First-principles data

crystal	space group	case	theory	remark	result
Cu(111)/wz-GaN(0001)/Cu(111) heterostructure under short-circuit conditions	-	monodomain ferroelectric 8 cation layers thick, fcc Cu constrained to its in-plane lattice, abrupt interfaces	RPBE on r²SCAN+rVV10 geometries	not checked against measurements	electric field in the film perpendicular to the interfaces (positive in the polarisation direction) 0.5 MV/cm
OH-terminated α-cristobalite SiO2(101) bearing 4.9 single Si–OH groups per square nanometer	-	C atom (in C12H15HfO; bonded to 3 H and C; one of 2 alike) of the adsorbed product of the step O-Hf(MeCp)2(OMe)* + H2O → O-Hf(MeCp)2(OH)* + MeOH (earlier: Hf(MeCp)2Me(OMe) binds at O-H and loses Me as CH4), surface concentration Γ = 0.61 nm⁻²	HSE06 ΔSCF on r²SCAN+rVV10 geometries	its lab check passed, but had no case like this; the product may have lower forms	C 1s XPS binding energy referred to the vacuum level of the surface before adsorption and calibrated to a single measured peak 290.71 eV
R-type MoSe2 homobilayer with AbA BcB stacking	-	anion positions in capital letters, lowest atomic plane first	r²SCAN+rVV10	-	interlayer separation measured between the facing planes of atoms 3.256 angstrom; dipole potential step (upper vacuum relative to lower vacuum) -48.2 mV; interlayer shear frequency ωS in the rigid-layer model 16.4 cm⁻¹; rigid-layer breathing mode frequency 28.5 cm⁻¹
isolated neutral Cr–Te diatomic system	-	lowest state found, V(r)/(Z_1Z_2e²/4πε_0r)	scalar-relativistic r²SCAN	not checked against measurements	Coulomb screening function at an internuclear distance of 0.7 Å 0.0246; Coulomb screening function at an internuclear distance of 0.8 Å 0.0176; Coulomb screening function at an internuclear distance of 0.9 Å 0.0129; Coulomb screening function at an internuclear distance of 1 Å 0.00948; Coulomb screening function at an internuclear distance of 1.1 Å 0.00684; Coulomb screening function at an internuclear distance of 1.2 Å 0.00489
rutile TiO2 codoped with 1 Al_Ti and 1 F_O per 8 f.u.	-	lowest-energy config. found, (001) film, ε_biaxial = +2%, SG Cm	DFT (LDA)	not checked against measurements	computed band-gap energy 2.1 eV
amorphous In-Ga-Zn oxide (In:Ga:Zn = 1:4:1)	-	Ga atom (bonded to 5 O at 1.85 to 2.12 Å), defect-free, quenched sample 2	DFT-r2SCAN	such values missed their lab check; a learned potential made the glass	⁷¹Ga NMR quadrupolar coupling parameter C_Q 10.8 MHz; electric-field-gradient (EFG) asymmetry η 0.18
ZnTe	F-43m	F on Te's site	G0W0@r²SCAN + r²SCAN+rVV10 relaxation energies	spin-orbit coupling matters here, and is left out; not converged with the cell's size; not checked against measurements	(+/-) defect level above the top of the valence band 1.51 eV
free-standing Hf0.5Zr0.5O2 slab (parent phase: tetragonal P42/nmc, orientation: (112), cation layers: 8)	-	indexed using lattice parameters 3.6, 3.6 and 5.2 Å, Hf planes alternating with Zr planes, 1 O-to-NH exchange(s) per 37 Å² on each of the two surfaces	HSE06 on r²SCAN+rVV10 geometries	not checked against measurements; it may have no barrier to the lower form; rough, as the bare film leaves this phase; only metastable	reaction energy relative to the bare film per O replaced by NH, with NH3 consumed and H2O released (negative if favorable) 1.351 eV
bare Ru(0001)	-	As atom (bonded to 3 Ru of the surface) of reacted AsH3 (split into As (on Ru) and 3 × H (on Ru)), coverage 0.99 per nm²	r²SCAN on r²SCAN+rVV10 geometries	other products may be lower	Bader atomic charge q(As) in the electronic ground state 0.01 e; Bader charge of As with the core hole (hole charge included) -0.28 e; Bader electron gain ΔN of the adsorbate in response to core ionization (overestimates the transferred charge) 1.29
CH3C* on Co/Si-terminated CoSi(100)	-	-	rev-vdW-DF2	this method missed its lab check	formation energy (reference species: CH4(g), H2(g)) 1.81 eV
gas-phase dissociative electron attachment e⁻ + W(NtBu)(NMe2)2 → W(NtBu)(NMe2) + NMe2⁻	-	-	B2GP-PLYP-D3(BJ)//ωB97X-D3(BJ)	not checked against measurements; a ground state's spin is unsure	0 K thermochemical threshold energy 3.93 eV
hexagonal wurtzite Al0.67Sc0.33N(0001) slab between the Ti-terminated (111) surfaces of two TiN electrodes shorted together	-	8 cation planes thick, ordered alloy with zigzag chains of the rarer cation, rock-salt TiN strained to fit the film, single domain, with 1/3 N added for each outermost cation at its top interface	LDA on r²SCAN+rVV10 geometries	not checked against measurements; the electrode is strained by up to 5.6%; an interface reacted	energy per unit area for upward polarization relative to downward -0.56 J/m^2
O monovacancy next to 2 Al substituted for 2 Hf near the interface of amorphous In3GaZn2O8 capped with amorphous HfO2	-	in the amorphous HfO2, 0.1 Å away from interface 1	DFT-r2SCAN	one site in one model; a nearby site is lower; a lower state of another sort isn't counted; includes a wider rearrangement of the stack; the same calculation in HSE06 missed its lab check	trap energy ET − EV for the +2/0 transition, with respect to the a-In3GaZn2O8 valence band 0.01 eV
formation of Ta(N(CH3)2)Br4 and SiH3Br from TaBr5 and SiH3N(CH3)2 by gas-phase ligand exchange	-	-	ωB97M-V//ωB97X-D3(BJ)	not checked against measurements	enthalpy of activation at 298 K (singlet pathway, from separated reactants) 13.6 kJ/mol
B1 MgO	-	N_{i} defect, charge state -1, free-carrier scattering neglected, defect concentration 1 × 10²⁰ cm⁻³	HSE06 (partly with r²SCAN force constants) + T-matrix and Boltzmann transport	the same calculation in r2SCAN missed its lab check on dopants that give free carriers; the defect's scattering is probably a little low	reduction in lattice thermal conductivity at room temperature 27 %; defect-induced thermal resistivity at room temperature 6.9 m K/kW
AlH(CH3)2F* + RhF5* -> Al(CH3)2F* + RhHF5* on Al/Rh-terminated RhAl (110)	-	-	rev-vdW-DF2	this method missed its lab check; a pose with a barely broken bond is lower; only an estimate, as no saddle converged; further bonds break past the saddle; the top lies below the separated reactants or products	ETS − EIS, with the reactants adsorbed separately as the initial state 0.46 eV